Computed values

VASP (PBEsol, Makov-Payne) predicts that 3-fold VO beside the dopant in Sr-doped polar HfO₂ with Δμ(O) = −2 eV has a thermodynamic trap depth for the first electron of 1.15 eV, a structural relaxation energy associated with the first electron of 1.02 eV and a binding energy E_bind of 2.30 eV.